[DFT-r2SCAN] La2GeSi (C2/m): (ρλ)_max (worst transport axis) = 31.3 ×10⁻¹⁶ Ω m²
[DFT-r2SCAN] Sr2Al (I4/mmm): (ρλ)_max (worst transport axis) = 115 ×10⁻¹⁶ Ω m²
[r2SCAN+rVV10] AgBa2P3 (Fmmm): (ρλ)_max (worst transport axis) = 90.6 ×10⁻¹⁶ Ω m²
[r2SCAN+rVV10] AuBa8N2 (C2/c): (ρλ)_max (worst transport axis) = 258 ×10⁻¹⁶ Ω m²